With DD-RSH-CAM, we obtain for Al in an interstitial position (Alᵢ) in MgZn₇Se₈ (F-43m, no. 216) (an ordered alloy) (remark: the guest may have taken a host atom's site; this charge state isn't settled) a closest aluminum–selenium distance, charge state +3 of 2.37 Å and a closest aluminum–zinc distance, charge state +1 of 2.43 Å.
Calculations on Al on Bi's site in rhombohedral Bi2Se3 (R-3m) with r2SCAN+rVV10 yield a closest aluminum–selenium distance, charge state 0 of 2.56 Å and an Al dopant offset from the lattice site at q = 0 of 0.22 Å.